At the DFT-r2SCAN level, AsTe2 [C2/m] shows a calculated band gap of 0.0 eV.